With r2SCAN+rVV10 shifted to the HSE06 gap, we obtain for trigonal ZnRbSbBr6 (P312) a refractive index at long wavelengths of 2.03, an electronic permittivity of 4.10, a refractive index at 589 nm of 2.13, a birefringence at long wavelengths of 0.066, a birefringence at 589 nm of 0.082 and a Abbe number of 13.